| compound | space group | case | method | remark | result |
|---|---|---|---|---|---|
| α-cristobalite SiO<sub>2</sub>(101) surface with 4.9 NH<sub>2</sub> groups per nm² | - | etch step (*O)SiF3 + H2O(g) → *OH + SiF3(OH)(g) (H2O breaking the last Si-O back bond; once the site has reacted with 2 HF), lateral cell size: 1.63 nm² | HSE06-D3(BJ)//r2SCAN+rVV10 with a ωB97M-V cluster correction | r2SCAN+rVV10 missed its lab check on barriers; the surface is metastable, as it has a lower form | ΔE‡ relative to the adsorbed reactants 1.37 eV; transition-state energy relative to the separated reactants 0.82 eV; activation energy of the reverse reaction starting from the adsorbed products 1.09 eV; maximum energy increase from any state to any later state along the reaction path, counting desorption 1.37 eV |
| gallium nitride (GaN) | - | As<sub>i</sub>, charge state +3, free-carrier scattering neglected, defect concentration 1 × 10²⁰ cm⁻³, directionally averaged | PBEsol (partly with r2SCAN force constants) + T-matrix and Boltzmann transport | the same calculation in r2SCAN missed its lab check on dopants that give free carriers; the defect's scattering is probably a little low; rough, as an atom is too loosely held to be harmonic | lattice thermal conductivity suppression (1 − κ<sub>L</sub>/κ<sub>L</sub>,0) at 300 K 69 %; thermal resistivity increment ΔW (300 K) 9.8 m K/kW |
| hexagonal tantalum nitride (TaN) | P-6m2 | Li<sub>i</sub> | optB86b-vdW on r2SCAN geometries | not checked against measurements; a structure wasn't relaxed in its final electronic state | heat of solution of Li from bulk lithium 3.07 eV |
| adsorbate-free Pt (111) facet | - | F atom (bonded to Pt of the surface; F-surface Pt 2.03 Å) of reacted ClF3 (split into ClF (on Pt) and 2 × F (on Pt)), adsorbed at a surface density of 0.94 × 10¹⁴ per cm² | RPBE ΔSCF on r2SCAN+rVV10 geometries | its lab check passed, but had no case like this; other products may be lower | F 1s core-level binding energy relative to E<sub>F</sub> (calibrated against one experimental peak) 682.02 eV |
| amorphous GaZnO_x (Ga/Zn = 1/1) | - | Zn atom (bonded to 4 O; 2.33 Å from the defect) at interstitial H (charge +1; as a hydroxyl; nearest metals Zn at 2.3 Å, Zn at 2.4 Å, Zn at 2.4 Å, Zn at 2.6 Å and Ga at 3.6 Å) | r²SCAN | not checked against measurements; a learned potential made the glass; without the cell's charged background, about 0.2 eV higher per unit of positive charge; with the core hole its sign may differ | Zn 1s BE shift (initial state only) vs. mean Zn BE of the defect-free film 0.26 eV; Zn 1s binding energy shift in the initial-state approximation, relative to the same atom without the defect -0.01 eV |
| aluminum nitride (AlN) | - | Fe<sub>i</sub>, charge state +3, 1 unpaired electron, free-carrier scattering neglected, defect concentration 1 × 10²⁰ cm⁻³ | r2SCAN + T-matrix and Boltzmann transport | this method missed its lab check on dopants that give free carriers; the defect's scattering is probably a little low; leaves out scattering by the defect's spin or reorientation | mean phonon-defect scattering rate at 2 THz (force-constant perturbation only) 0.21 ns⁻¹; mean phonon-defect scattering rate at 3 THz (force-constant perturbation only) 1.2 ns⁻¹; mean phonon-defect scattering rate at 4 THz (force-constant perturbation only) 4.6 ns⁻¹; mean phonon-defect scattering rate at 6 THz (force-constant perturbation only) 140 ns⁻¹; mean phonon-defect scattering rate at 8 THz (force-constant perturbation only) 120 ns⁻¹; mean phonon-defect scattering rate at 12 THz (force-constant perturbation only) 210 ns⁻¹ |
| gas-phase ion-pair formation e⁻ + LaCl2(OiPr) → LaCl(OiPr)⁺ + Cl⁻ + e⁻ | - | - | CCSD(T)//ωB97X-D3(BJ) | not checked against measurements | thermodynamic threshold energy at 0 K 6.96 eV |
| amorphous phase of In-Ga-Zn-O with 2:1:2 cation stoichiometry | - | Zn atom (bonded to 4 O; 3.80 Å from the defect) at interstitial H (charge -1; as H on metal; nearest metals Zn at 1.6 Å, In at 1.9 Å, Ga at 3.4 Å, Zn at 3.5 Å and Zn at 3.5 Å) | r²SCAN | such values missed their lab check; a learned potential made the glass; usually not the lowest form at this charge | ⁶⁷Zn C_Q 18.3 MHz; electric field gradient asymmetry parameter 0.51 |